First-principles data

According to rMS-RPBEl, NpCo<sub>2</sub>Si<sub>2</sub> [I4/mmm, no. 139] (remark: not the ground state) has a net moment of 0.74 μB/atom.